DFT results

Task: estimate the RPBE//r2SCAN+rVV10 result for a neutral C atom on Si's site in clean Si(001)-2×1, strained by −3.0% in its plane (A_cell = 2.22 nm²) (remark: r2SCAN+rVV10 missed its lab check; includes a rearrangement of the surface).
Answer: segregation energy from the ninth atomic layer to the third atomic layer (under a dimer row) (negative if favourable) -0.66 eV

Q: What does rev-vdW-DF2//r2SCAN+rVV10 give for a neutral In atom on Ge's site in clean Ge(001)-(2×1) surface (in-plane supercell area 1.28 nm²) (remark: r2SCAN+rVV10 missed its lab check; includes a rearrangement of the surface)?
A: The E_seg, 9th → 3rd layer, under a dimer row (negative if favorable) is -0.31 eV.

Q: What does RPBE//r2SCAN+rVV10 give for a neutral P atom on Si's site in clean Si(001)-2×1, with its top layer of Sb (2.36 nm² cell) (remark: r2SCAN+rVV10 missed its lab check; includes a rearrangement of the surface)?
A: The E_seg, 9th → 3rd layer, under a dimer row (negative if favorable) is -0.11 eV.

Task: estimate the RPBE//r2SCAN+rVV10 result for a neutral Al atom on Si's site in clean Si(001)-(2×1) surface (in-plane supercell area 2.36 nm²) (remark: r2SCAN+rVV10 missed its lab check; includes a rearrangement of the surface; may include the trapping of the dopant's carrier).
Answer: E_seg, 9th → 3rd layer, under a dimer row (negative if favorable) -0.71 eV and E_seg, 9th → 4th layer, under a dimer row (negative if favorable) -0.29 eV